DFT results

* MgIn2Ga4 (Cmmm): r²SCAN electric field gradient (EFG) Vzz at magnesium nuclei 0.34 ×10²¹ V/m², electric field gradient asymmetry η at the magnesium nucleus 0.65, size of the Mg NMR quadrupolar coupling CQ 1.61 MHz, maximum magnesium nuclear quadrupole resonance (NQR) frequency 0.453 MHz, electric field gradient (EFG) Vzz at indium nuclei 3.32 ×10²¹ V/m², electric field gradient asymmetry η at the indium nucleus 0.24
* RuTaSc (No. 63): r²SCAN electric field gradient (EFG) Vzz at scandium nuclei -1.49 ×10²¹ V/m², electric field gradient asymmetry η at the scandium nucleus 0.60, size of the Sc NMR quadrupolar coupling CQ 7.94 MHz, maximum scandium nuclear quadrupole resonance (NQR) frequency 1.64 MHz, electric field gradient (EFG) Vzz at tantalum nuclei -12.9 ×10²¹ V/m², electric field gradient asymmetry η at the tantalum nucleus 0.16
* La6PdTe2 (P-62m): r2SCAN+rVV10 electric field gradient (EFG) Vzz at palladium nuclei 12.3 ×10²¹ V/m², electric field gradient asymmetry η at the palladium nucleus 0.06, size of the Pd NMR quadrupolar coupling CQ 196 MHz, maximum palladium nuclear quadrupole resonance (NQR) frequency 58.8 MHz, electric field gradient (EFG) Vzz at tellurium nuclei -7.19 ×10²¹ V/m², electric field gradient asymmetry η at the tellurium nucleus 0.03
* K2NaCu2Br6 (C2/m): r2SCAN+U+rVV10 electric field gradient (EFG) Vzz at potassium nuclei -0.88 ×10²¹ V/m², electric field gradient asymmetry η at the potassium nucleus 0.48, size of the K NMR quadrupolar coupling CQ 1.28 MHz, maximum potassium nuclear quadrupole resonance (NQR) frequency 0.666 MHz, electric field gradient (EFG) Vzz at sodium nuclei -0.48 ×10²¹ V/m², electric field gradient asymmetry η at the sodium nucleus 0.71
* SrAg2Sb2 (I4/mmm): r2SCAN+rVV10 electric field gradient (EFG) Vzz at antimony nuclei 27.5 ×10²¹ V/m², electric field gradient asymmetry η at the antimony nucleus 0.00, size of the Sb NMR quadrupolar coupling CQ 361 MHz, maximum antimony nuclear quadrupole resonance (NQR) frequency 108 MHz
* ZnAgSr2 (No. 123): r²SCAN electric field gradient (EFG) Vzz at zinc nuclei 0.93 ×10²¹ V/m², electric field gradient asymmetry η at the zinc nucleus 0.00, size of the Zn NMR quadrupolar coupling CQ 2.75 MHz, maximum zinc nuclear quadrupole resonance (NQR) frequency 0.824 MHz
* K2U3O8(SeO3)2 (P-1): r²SCAN electric field gradient (EFG) Vzz at potassium nuclei -0.36 ×10²¹ V/m², electric field gradient asymmetry η at the potassium nucleus 0.49, size of the K NMR quadrupolar coupling CQ 0.527 MHz, maximum potassium nuclear quadrupole resonance (NQR) frequency 0.274 MHz, electric field gradient (EFG) Vzz at selenium nuclei -35.4 ×10²¹ V/m², electric field gradient asymmetry η at the selenium nucleus 0.12
* TaP2O7 (P21): r²SCAN electric field gradient (EFG) Vzz at tantalum nuclei 14.1 ×10²¹ V/m², electric field gradient asymmetry η at the tantalum nucleus 0.58, size of the Ta NMR quadrupolar coupling CQ 1079 MHz, maximum tantalum nuclear quadrupole resonance (NQR) frequency 223 MHz
* Ti4Ru7Sb6 (Im-3m): r²SCAN electric field gradient (EFG) Vzz at titanium nuclei 9.30 ×10²¹ V/m², electric field gradient asymmetry η at the titanium nucleus 0.00, size of the Ti NMR quadrupolar coupling CQ 55.6 MHz, maximum titanium nuclear quadrupole resonance (NQR) frequency 11.9 MHz, electric field gradient (EFG) Vzz at antimony nuclei -0.20 ×10²¹ V/m², electric field gradient asymmetry η at the antimony nucleus 0.00
* PbN2Cl2 (C2/m): r2SCAN+rVV10 electric field gradient (EFG) Vzz at lead nuclei 10.9 ×10²¹ V/m², electric field gradient asymmetry η at the lead nucleus 0.02, electric field gradient (EFG) Vzz at nitrogen nuclei -11.4 ×10²¹ V/m², electric field gradient asymmetry η at the nitrogen nucleus 0.00, size of the N NMR quadrupolar coupling CQ 5.64 MHz, maximum nitrogen nuclear quadrupole resonance (NQR) frequency 4.24 MHz
* Pd2SrGe (No. 166): r²SCAN electric field gradient (EFG) Vzz at strontium nuclei -7.66 ×10²¹ V/m², electric field gradient asymmetry η at the strontium nucleus 0.00, size of the Sr NMR quadrupolar coupling CQ 56.5 MHz, maximum strontium nuclear quadrupole resonance (NQR) frequency 9.41 MHz, electric field gradient (EFG) Vzz at palladium nuclei 9.68 ×10²¹ V/m², electric field gradient asymmetry η at the palladium nucleus 0.00
* Al3PtLa3Ge2 (No. 189): r²SCAN electric field gradient (EFG) Vzz at lanthanum nuclei 3.92 ×10²¹ V/m², electric field gradient asymmetry η at the lanthanum nucleus 0.58, size of the La NMR quadrupolar coupling CQ 19.5 MHz, maximum lanthanum nuclear quadrupole resonance (NQR) frequency 4.04 MHz, electric field gradient (EFG) Vzz at aluminum nuclei -1.88 ×10²¹ V/m², electric field gradient asymmetry η at the aluminum nucleus 0.13
* CsGdCoO3 (Cmcm): r2SCAN+U electric field gradient (EFG) Vzz at cesium nuclei 8.92 ×10²¹ V/m², electric field gradient asymmetry η at the cesium nucleus 0.17, size of the Cs NMR quadrupolar coupling CQ 0.740 MHz, maximum cesium nuclear quadrupole resonance (NQR) frequency 0.158 MHz, electric field gradient (EFG) Vzz at gadolinium nuclei 21.4 ×10²¹ V/m², electric field gradient asymmetry η at the gadolinium nucleus 0.61
* GaGeAsS (No. 156): r2SCAN+rVV10 electric field gradient (EFG) Vzz at sulfur nuclei -8.42 ×10²¹ V/m², electric field gradient asymmetry η at the sulfur nucleus 0.00, size of the S NMR quadrupolar coupling CQ 14.1 MHz, maximum sulfur nuclear quadrupole resonance (NQR) frequency 7.07 MHz
* GaRu2P (No. 123): r²SCAN electric field gradient (EFG) Vzz at ruthenium nuclei 1.29 ×10²¹ V/m², electric field gradient asymmetry η at the ruthenium nucleus 0.00, size of the Ru NMR quadrupolar coupling CQ 14.3 MHz, maximum ruthenium nuclear quadrupole resonance (NQR) frequency 4.30 MHz, electric field gradient (EFG) Vzz at gallium nuclei 0.80 ×10²¹ V/m², electric field gradient asymmetry η at the gallium nucleus 0.00
* Ga4AgCoSc2 (No. 38): r²SCAN electric field gradient (EFG) Vzz at cobalt nuclei 3.32 ×10²¹ V/m², electric field gradient asymmetry η at the cobalt nucleus 0.10, size of the Co NMR quadrupolar coupling CQ 33.8 MHz, maximum cobalt nuclear quadrupole resonance (NQR) frequency 7.23 MHz, electric field gradient (EFG) Vzz at silver nuclei 5.24 ×10²¹ V/m², electric field gradient asymmetry η at the silver nucleus 0.37